HISS run on fluorine-on-oxygen substitutional defect in amorphous indium-gallium-zinc oxide (In:Ga:Zn molar ratio of 2:1:2), mean value over the sites (remark: a learned potential made the glass; not checked against measurements; some of the neutral vacancies are shallow in r2SCAN, and may ionise in a larger cell) finished: Fermi level, counted upwards from the conduction band minimum, at which the ion takes two electrons and parts into a neutral O vacancy and a distant ion (charge +1) = 0.50 eV
DD-PBE0 run on fluorine-on-oxygen substitutional defect in amorphous indium-gallium-zinc oxide (In:Ga:Zn molar ratio of 2:3:1), local environment of the original O: Ga–O 1.88 and 2.02 Å, Zn–O 2.12 Å, In–O 2.22 Å (remark: a learned potential made the glass; not checked against measurements; one site in one model; includes a lasting rearrangement of the glass) finished: Fermi level, counted upwards from the conduction band minimum, at which the ion takes two electrons and parts into a neutral O vacancy and a distant ion (charge +1) = 0.35 eV
r2SCAN meta-GGA run on Cl_O defect in amorphous InGaZnO₄, fourfold O site in the pristine host, with Zn at 1.91 Å and In at 2.16, 2.16 and 2.29 Å (remark: a learned potential made the glass; not checked against measurements; one site in one model) finished: Fermi level, counted upwards from the conduction band minimum, at which the ion takes two electrons and parts into a neutral O vacancy and a distant ion (charge +1) = 0.63 eV
r2SCAN meta-GGA run on F on O's site in amorphous In-Ga oxide (In:Ga = 2:1), at an O site originally bonded to Ga at 1.85 Å, In at 2.17 Å, In at 2.18 Å, Ga at 2.23 Å (remark: a learned potential made the glass; not checked against measurements; one site in one model) finished: Fermi level, counted upwards from the conduction band minimum, at which the ion takes two electrons and parts into a neutral O vacancy and a distant ion (charge +1) = 0.96 eV
HSE06 (relaxed in HSE06) run on F_O defect in amorphous Ga₂O₃, site: O, original bonds: O–Ga 1.82 Å, O–Ga 1.91 Å, O–Ga 1.95 Å (remark: a learned potential made the glass; not checked against measurements; one site in one model) finished: Fermi level, counted upwards from the conduction band minimum, at which the ion takes two electrons and parts into a neutral O vacancy and a distant ion (charge +1) = 0.18 eV
HISS run on substitutional Cl on the O site in amorphous In-Ga-O (In:Ga = 1:2), at an O site originally bonded to Ga at 1.79 Å, Ga at 1.83 Å (remark: a learned potential made the glass; not checked against measurements; one site in one model) finished: Fermi level, counted upwards from the conduction band minimum, at which the ion takes two electrons and parts into a neutral O vacancy and a distant ion (charge +1) = -0.45 eV
r2SCAN meta-GGA run on fluorine-on-oxygen substitutional defect in amorphous indium-gallium-zinc oxide (In:Ga:Zn molar ratio of 2:1:1), 4-fold O site, pre-defect distances 1.91/1.95 Å to Zn and 2.18/2.28 Å to In (remark: a learned potential made the glass; not checked against measurements; one site in one model) finished: Fermi level, counted upwards from the conduction band minimum, at which the ion takes two electrons and parts into a neutral O vacancy and a distant ion (charge +1) = 0.93 eV
DD-PBE0 run on substitutional F on the O site in amorphous In-Zn-O (In:Zn = 1:5), at an O site with original Zn–O bond lengths of 1.96, 1.99, 2.01 and 2.09 Å (remark: a learned potential made the glass; not checked against measurements; one site in one model; includes a lasting rearrangement of the glass) finished: Fermi level, counted upwards from the conduction band minimum, at which the ion takes two electrons and parts into a neutral O vacancy and a distant ion (charge +1) = 0.62 eV
HSE06 hybrid DFT run on Cl on O's site in amorphous In-Ga-Zn oxide (In:Ga:Zn = 3:2:1), at an O site originally bonded to Ga at 1.89 Å, Zn at 1.94 Å, In at 2.18 Å, In at 2.49 Å (remark: a learned potential made the glass; not checked against measurements; one site in one model; includes a lasting rearrangement of the glass) finished: Fermi level, counted upwards from the conduction band minimum, at which the ion takes two electrons and parts into a neutral O vacancy and a distant ion (charge +1) = 0.74 eV
HSE06 hybrid DFT run on substitutional F on the O site in amorphous In-Ga-O (In:Ga = 1:1), O site, originally CN = 3 with r(O–Ga) = 1.84, 1.84 Å and r(O–In) = 2.18 Å (remark: a learned potential made the glass; not checked against measurements; one site in one model; includes a lasting rearrangement of the glass) finished: Fermi level, counted upwards from the conduction band minimum, at which the ion takes two electrons and parts into a neutral O vacancy and a distant ion (charge +1) = 0.61 eV
HISS run on Cl on O's site in amorphous In2O3, at an O site originally bonded to In at 2.06 Å, In at 2.13 Å, In at 2.21 Å, In at 2.44 Å (remark: a learned potential made the glass; not checked against measurements; one site in one model) finished: Fermi level, counted upwards from the conduction band minimum, at which the ion takes two electrons and parts into a neutral O vacancy and a distant ion (charge +1) = 0.57 eV
HSE06 (relaxed in HSE06) run on F on O's site in amorphous Ga-Zn oxide (Ga:Zn = 2:1), at an O site originally bonded to Ga at 1.83 Å, Ga at 1.94 Å, Zn at 2.09 Å (remark: a learned potential made the glass; not checked against measurements; one site in one model) finished: Fermi level, counted upwards from the conduction band minimum, at which the ion takes two electrons and parts into a neutral O vacancy and a distant ion (charge +1) = 0.09 eV
r2SCAN meta-GGA run on substitutional Cl on the O site in amorphous Ga-Zn-O (Ga:Zn = 1:1), O site, originally CN = 3 with r(O–Ga) = 1.84, 1.86 Å and r(O–Zn) = 1.94 Å (remark: a learned potential made the glass; not checked against measurements; one site in one model; includes a lasting rearrangement of the glass) finished: Fermi level, counted upwards from the conduction band minimum, at which the ion takes two electrons and parts into a neutral O vacancy and a distant ion (charge +1) = 0.36 eV
HISS run on fluorine-on-oxygen substitutional defect in amorphous indium-gallium-zinc oxide (In:Ga:Zn molar ratio of 1:4:1), site: O, original bonds: O–Ga 1.83 Å, O–Ga 1.87 Å, O–Ga 1.97 Å (remark: a learned potential made the glass; not checked against measurements; one site in one model) finished: Fermi level, counted upwards from the conduction band minimum, at which the ion takes two electrons and parts into a neutral O vacancy and a distant ion (charge +1) = 0.11 eV
HSE06 hybrid DFT run on substitutional F on the O site in amorphous Ga-Zn-O (Ga:Zn = 1:2), fourfold O site in the pristine host, with Ga at 1.92 Å and Zn at 1.96, 1.99 and 2.09 Å (remark: a learned potential made the glass; not checked against measurements; one site in one model; includes a lasting rearrangement of the glass) finished: Fermi level, counted upwards from the conduction band minimum, at which the ion takes two electrons and parts into a neutral O vacancy and a distant ion (charge +1) = -0.06 eV
HISS run on fluorine-on-oxygen substitutional defect in amorphous indium-gallium-zinc oxide (In:Ga:Zn molar ratio of 4:1:1), fourfold O site in the pristine host, with Zn at 2.02 Å and In at 2.16, 2.16 and 2.39 Å (remark: a learned potential made the glass; not checked against measurements; one site in one model) finished: Fermi level, counted upwards from the conduction band minimum, at which the ion takes two electrons and parts into a neutral O vacancy and a distant ion (charge +1) = 0.56 eV
r2SCAN meta-GGA run on chlorine-on-oxygen substitutional defect in amorphous indium-gallium-zinc oxide (In:Ga:Zn molar ratio of 5:1:3), O site with Ga–O = 1.79 Å, Zn–O = 1.88 Å and In–O = 2.10 Å before defect formation (remark: a learned potential made the glass; not checked against measurements; one site in one model) finished: Fermi level, counted upwards from the conduction band minimum, at which the ion takes two electrons and parts into a neutral O vacancy and a distant ion (charge +1) = 0.30 eV
HSE06 hybrid DFT run on substitutional F on the O site in amorphous In-Zn-O (In:Zn = 5:1), fourfold O site in the pristine host, with Zn at 2.07 Å and In at 2.16, 2.19 and 2.33 Å (remark: a learned potential made the glass; not checked against measurements; one site in one model; includes a lasting rearrangement of the glass) finished: Fermi level, counted upwards from the conduction band minimum, at which the ion takes two electrons and parts into a neutral O vacancy and a distant ion (charge +1) = 1.44 eV
HSE06 hybrid DFT run on chlorine-on-oxygen substitutional defect in amorphous indium-gallium-zinc oxide (In:Ga:Zn molar ratio of 3:1:1), first shell of the O site before the defect is introduced: Ga at 1.83 Å, In at 2.07 and 2.20 Å (remark: a learned potential made the glass; not checked against measurements; one site in one model; includes a lasting rearrangement of the glass) finished: Fermi level, counted upwards from the conduction band minimum, at which the ion takes two electrons and parts into a neutral O vacancy and a distant ion (charge +1) = 0.88 eV
DD-PBE0 run on F on O's site in amorphous Ga-Zn oxide (Ga:Zn = 1:5), at an O site originally bonded to Ga at 1.80 Å, Zn at 1.89 Å, Zn at 1.98 Å (remark: a learned potential made the glass; not checked against measurements; one site in one model) finished: Fermi level, counted upwards from the conduction band minimum, at which the ion takes two electrons and parts into a neutral O vacancy and a distant ion (charge +1) = -0.07 eV
HSE06 hybrid DFT run on fluorine-on-oxygen substitutional defect in amorphous indium-gallium-zinc oxide (In:Ga:Zn molar ratio of 1:3:6), at an O site with original Zn–O bond lengths of 1.97, 1.97, 1.98 and 2.07 Å (remark: a learned potential made the glass; not checked against measurements; one site in one model) finished: Fermi level, counted upwards from the conduction band minimum, at which the ion takes two electrons and parts into a neutral O vacancy and a distant ion (charge +1) = 0.52 eV
r2SCAN meta-GGA run on substitutional F on the O site in amorphous In-Zn-O (In:Zn = 1:2), at an O site with original Zn–O bond lengths of 1.88, 1.92, 1.94 and 2.12 Å (remark: a learned potential made the glass; not checked against measurements; one site in one model) finished: Fermi level, counted upwards from the conduction band minimum, at which the ion takes two electrons and parts into a neutral O vacancy and a distant ion (charge +1) = 0.84 eV
r2SCAN meta-GGA run on fluorine-on-oxygen substitutional defect in amorphous indium-gallium-zinc oxide (In:Ga:Zn molar ratio of 10:1:1), fourfold O site in the pristine host, with Zn at 2.03 Å and In at 2.13, 2.16 and 2.37 Å (remark: a learned potential made the glass; not checked against measurements; one site in one model; includes a lasting rearrangement of the glass) finished: Fermi level, counted upwards from the conduction band minimum, at which the ion takes two electrons and parts into a neutral O vacancy and a distant ion (charge +1) = 0.80 eV
HSE06 (relaxed in HSE06) run on chlorine-on-oxygen substitutional defect in amorphous indium-gallium-zinc oxide (In:Ga:Zn molar ratio of 1:1:2), O site with In–O bonds of 2.04 and 2.17 Å and Zn–O bonds of 2.07 and 2.10 Å before substitution (remark: a learned potential made the glass; not checked against measurements; one site in one model; includes a lasting rearrangement of the glass) finished: Fermi level, counted upwards from the conduction band minimum, at which the ion takes two electrons and parts into a neutral O vacancy and a distant ion (charge +1) = 0.58 eV